Calculated properties

| crystal | space group | method | result |
|---|---|---|---|
| Cu2FeF6 | P21/c | r2SCAN+U | hole mass (at 22° from the normal to the bc plane) 4.6 m_e; hole mass (along b) 19 m_e |
| Pb2PtNpO6 | C2/m | DFT-r2SCAN | hole mass (at 7° from the normal to the ab plane) 1.3 m_e; hole mass (along b) 2.5 m_e; hole mass (at 7° from a) 4.7 m_e |
| C12H8F2N2 | P2_1/c | r2SCAN+rVV10 | hole mass (along b) 2.8 m_e; hole mass (along a) 5.7 m_e |
| C12H10BiCl3N2 | P-1 | r2SCAN+rVV10 | hole mass (at 17° from [011]) 3.2 m_e; hole mass (at 15° from the normal to the bc plane) 9.8 m_e; hole mass (at 14° from [01−1]) 11 m_e |
| NiSb(PO4)2 | P21/m | r2SCAN+U | hole mass (along b) 1.5 m_e; hole mass (at 2° from the normal to the bc plane) 5.1 m_e |
| Na3Pm2AcS6 | C2/m | r2SCAN+rVV10 | hole mass (normal to the ab plane) 0.81 m_e; hole mass (along a) 2.8 m_e; hole mass (along b) 2.9 m_e |
| GdFePoO6 | P-31c | r2SCAN+U | hole mass (in the ab plane) 2.4 m_e; hole mass (along c) 4.3 m_e |
| Na3PdIn3O8 | R-3m | DFT-r2SCAN | hole mass (in the ab plane) 1.5 m_e |
| Rb2PuBr4F2 | C2/m | r2SCAN+rVV10 | hole mass (at 23° from [101]) 0.81 m_e; hole mass (at 15° from [10−1]) 2.0 m_e; hole mass (along b) 2.3 m_e |
| AgS2Cl | C2/m | r2SCAN+rVV10 | hole mass (at 19° from [101]) 0.20 m_e; hole mass (along b) 0.46 m_e; hole mass (at 15° from [10−1]) 2.9 m_e |
| Rb2PdCl3F | Amm2 | r2SCAN+rVV10 | hole mass (along a) 1.3 m_e; hole mass (along b) 43 m_e |
| NH4FeBr3 | P1 | r2SCAN+U+rVV10 | hole mass (at 6° from the normal to the bc plane) 33 m_e |
| PtSnO4 | P2/m | DFT-r2SCAN | hole mass (along b) 1.5 m_e; hole mass (at 6° from [101]) 1.8 m_e; hole mass (at 7° from [10−1]) 2.5 m_e |
| C13H12Cl2N4OPb | P-1 | r2SCAN+rVV10 | hole mass (at 5° from [101]) 2.2 m_e; hole mass (at 14° from [10−1]) 5.4 m_e; hole mass (at 4° from the normal to the ac plane) 44 m_e |
| ZrBr2 | R3m | r2SCAN+rVV10 | hole mass (in the ab plane) 0.45 m_e |
| Na4(SeO4)2·3H2O | Fdd2 | DFT-r2SCAN | hole mass (along a) 12 m_e; hole mass (along c) 24 m_e |
| ordered NaBr0.5Cl0.5O3 | P2_1 | DFT-r2SCAN | hole mass (along [10−1]) 8.0 m_e; hole mass (along b) 9.0 m_e; hole mass (along [101]) 14 m_e |
| CsLaCdS3 | Cmcm | r2SCAN+rVV10 | hole mass (along a) 1.8 m_e; hole mass (along b) 3.0 m_e; hole mass (along c) 8.4 m_e |
| Tl3La2AcTe6 | C2/m | r2SCAN+rVV10 | hole mass (at 2° from the normal to the ab plane) 0.27 m_e; hole mass (across that direction) 0.32 m_e |
| Cs2ZnSn | Cmcm | DFT-r2SCAN | hole mass (along a) 0.82 m_e; hole mass (along c) 1.6 m_e; hole mass (along b) 3.5 m_e |
| Na3AlCr2S6 | C2/m | DFT-r2SCAN | hole mass (along b) 2.3 m_e; hole mass (along a) 2.3 m_e; hole mass (normal to the ab plane) 12 m_e |
| C14H15BrN2O | P2_1 | r2SCAN+rVV10 | hole mass (along b) 4.1 m_e; hole mass (at 6° from [10−1]) 14 m_e; hole mass (at 22° from [101]) 20 m_e |
| TlSr2IO6 | R3 | DFT-r2SCAN | hole mass (in the ab plane) 8.0 m_e; hole mass (along c) 3.4 m_e |
| Li4Ti3S8 | R-3m | DFT-r2SCAN | hole mass (in the ab plane) 0.32 m_e; hole mass (along c) 10 m_e |